DFT results

[r2SCAN-D4//ωB97X-D3(BJ)] gaseous HfCp2F2, name: bis(cyclopentadienyl)difluorohafnium (remark: not checked against measurements): VIE = 8.30 eV, IE_ad = 8.03 eV
[LAK on r2SCAN geometries] amorphous InGaZnO4, Ga atom (neighbours O at 1.82, 1.83, 1.85 and 1.91 Å; nearest metal In at 2.92 Å; 2.92 Å from the defect) at interstitial H (charge 0; as H on metal; nearest metals Zn at 1.7 Å, Zn at 2.7 Å, Zn at 2.8 Å, Ga at 2.9 Å and Zn at 3.0 Å) (remark: a learned potential made the glass; the isotropic part lacks core polarization; this form is never the stable one in HSE06): A_iso(⁶⁹Ga) = -20.1 MHz, smallest-magnitude ⁶⁹Ga A-tensor principal value = -19.4 MHz, principal ⁶⁹Ga hyperfine coupling constant of intermediate magnitude = -20.2 MHz, largest-magnitude principal value of the ⁶⁹Ga hyperfine tensor = -20.7 MHz
[DFT-PBEsol] Ti segregated at the Σ7 (321)[-111] symmetric tilt grain boundary in fcc Rh, one solute atom per 0.81 nm² (remark: only its sign in r2SCAN was checked against measurements): Δ(2γ_int) per solute atom in the Rice-Wang model, solute at its most stable site on either fracture surface (negative = embrittling) = -0.26 eV
[rev-vdW-DF2//r2SCAN+rVV10] initially bare TiN(100), after replacing 1.4 N per nm² by 3 Cl each, 0.71 nm² cell: work function Φ = 5.30 eV, work-function difference, modified minus unmodified surface = 2.11 eV
[PBEsol on rescaled r2SCAN geometries] niobium phosphide [I4₁md], freestanding 1.09 nm (112) film, 10 atomic layers, unlike faces with the top one Nb-terminated, 300 K, current along [11-1] (remark: not checked against measurements; functionals differ widely on its moments): Sharvin conductance per width G_Sh/W at a Fermi-level offset of -0.2 eV = 3.32 G₀/nm, Sharvin conductance per width G_Sh/W at a Fermi-level offset of -0.1 eV = 3.04 G₀/nm, Sharvin conductance per width G_Sh/W at a Fermi-level offset of +0.1 eV = 2.89 G₀/nm, Sharvin conductance per width G_Sh/W at a Fermi-level offset of +0.2 eV = 3.67 G₀/nm
[LAK on r2SCAN geometries] In₂O₃ in the amorphous phase, O atom (bonded to 4 In; 3.64 Å from the defect) at interstitial H (charge +1; as a hydroxyl; nearest metals In at 2.5 Å, In at 2.5 Å, In at 2.6 Å, In at 2.7 Å and In at 2.8 Å) (remark: such values missed their lab check; a learned potential made the glass): C_Q (e²qQ/h) of ¹⁷O = -2.91 MHz
[rev-vdW-DF2] dehydrogenation of CH₃OH* to CH₃O* by adsorbed N,N'-dimethylacetamidinate to form the adsorbed amidine on Ru(0001), HMe-amd: N,N'-dimethylacetamidine, Me-amd: N,N'-dimethylacetamidinate: transition-state O–H bond length for the bond being broken = 1.19 Å, r(N···H) of the newly forming bond in the transition structure = 1.31 Å, abs(ν_imag) at the TS, rigid slab = 755 1/cm, net atomic Bader charges summed over the adsorbate in the transition state = -0.65 e, zero-point energy correction to the forward activation energy = -0.12 eV
[HSE06+D3(BJ)//r2SCAN+rVV10] Ag 4-mer on clean Si(100) reconstructed p(2×2) with buckled dimers, unreacted with the surface (remark: the same calculation in r2SCAN+rVV10 missed its lab check; may include a change of the surface itself): energy of the heaped or upright form less the flat-lying form = 0.92 eV
[r2SCAN+rVV10//rev-vdW-DF2] MoN(a) → Mo(a) + N(a) dissociation step on the Mo(111) facet (remark: the same calculation in rev-vdW-DF2 missed its lab check): E_TS − E_IS, with the adsorbed reactant as initial state = 0.87 eV
[ωB97M-V//r2SCAN+rVV10] bare (0001) face of alpha-phase Al₂O₃, etch step *OH + *OH → *O + H2O(g) (H2O forming from OH and a neighbouring OH; once the site has reacted with 2 HCl), 1.37 nm² cell (remark: not checked against measurements): desorption energy of the product molecule = 1.36 eV
[DFT-r2SCAN] gallium(III) nitride, substitutional Sb on the N site (Sb(N)), in its lowest form at each charge (remark: the spin is unsure; not checked against measurements): double donor level (2+/+) above E_v = 0.18 eV, pressure dependence of the (+2/+1) level above E_V, d(E_T − E_V)/dP = -1 meV/GPa, pressure coefficient of the (+2/+1) transition level relative to the conduction band, as depth below the CBM = 36 meV/GPa
[RPBE//r2SCAN+rVV10] Cu(111) with a terrace Br coverage of 1.1 nm⁻², etch step *Cu + *Br → CuBr(g) (the Cu is an adatom, and takes Br from the terrace), 0.88 nm² cell (remark: not checked against measurements): activation energy = 0.09 eV, reverse barrier from the adsorbed products = 0.08 eV, E_a,overall (largest rise from any state to a later one, incl. desorption) = 1.50 eV
[DFT-HSE06] SiO₂ layer on Si(111), Si dangling bond (backed by three Si, a centre of the Pb family) near the interface, 1.1 Å into the Si from interface 1, Fermi level at the VBM of Si, against H2 molecules (remark: one site in one model; not checked against measurements): E^f (q = +1), H-passivated site as reference = 0.95 eV, E^f (q = 0), H-passivated site as reference = 1.10 eV, E^f (q = -1), H-passivated site as reference = 2.17 eV
[r2SCAN on HSE06 geometries] beta-gallium(III) oxide, complex of substitutional N on the O site and an O vacancy defect (N(O)–Vac(O)), charge +2, spin 1/2, on the O site with 4 Ga at a mean 2.01 Å and the O site with 3 Ga at a mean 1.87 Å, about C1 symmetry, nucleus: Ga with 4 O at 1.83 to 1.87 Å, 3.33 Å from the atom with the most spin (remark: the isotropic part lacks core polarization; in a test radical the isotropic part was over 25% off the all-electron value): ⁶⁹Ga isotropic hyperfine coupling = -8.87 MHz, Ga-69 dipolar hyperfine constant A_dip (A∥ = A_iso + 2A_dip) = 0.46 MHz
[r2SCAN + transition-state theory with a kT/h prefactor] near-interface regular oxygen atom, a-HfO₂ on a-InGaZnO₄, 6.4 Å into the amorphous InGaZnO4 from interface 1, total charge +1, reaction: O-H → H on another O, sought towards the channel's middle (remark: one path at one site in one model; not checked against measurements): base-10 logarithm of the reverse rate constant (s⁻¹) including zero-point energy at 125 °C = 9.8, base-10 logarithm of the reverse rate constant (s⁻¹) including zero-point energy at 400 °C = 11.3
[DFT-r2SCAN] H substituting for O in a Ti₃AlC(001)/monoclinic HfO₂(001)/Ti₃AlC(001) stack, 1.6 Å from the electrode's outer plane at interface 1, at a site bonded to 2 Hf + 1 Ti, 7.5×10¹³ per cm² (remark: one site in one model; only its sign was checked against measurements): change in the barrier to electrons at the gate electrode (positive when the effective work function goes up) = 0.12 eV